Calculated properties

a-SiO<sub>2</sub> in the dried state (surface concentration of free OH: 1.4/nm²) with Si sites that are strained and exposed, reaction SiH3Cl → SiH3* + Cl* (opening one of the surface's Si-O bonds), 1.45 nm² surface unit cell, gas-phase pressure of 10 Pa by transition-state theory on ωB97M-V//r2SCAN+rVV10 (remark: r2SCAN+rVV10 missed its lab check on sticking probabilities; an unconfirmed saddle; one patch of a glass that a learned potential made; the slab has a lower form; with estimated vibrations) => Arrhenius activation energy E<sub>a</sub> with the adsorbed state as initial state, T = 250 °C 0.38 eV, log10 of the rate constant from the adsorbed state in s⁻¹ at 250 °C 8.3, decadic logarithm of the reverse reaction rate constant, k in s⁻¹, at 250 °C 1.2, log10 of forward reaction events per site per second at 250 °C, disregarding the reverse reaction 1.0